Pt2Ge5 (40-1) (space group C2/c) | r2SCAN meta-GGA (remark: perhaps lowered by a distortion) | surface energy σ 0.70 J m⁻²
CaHgF4 (space group P4/mmm), (102) surface | r²SCAN+rVV10 | surface energy σ 0.80 J m⁻²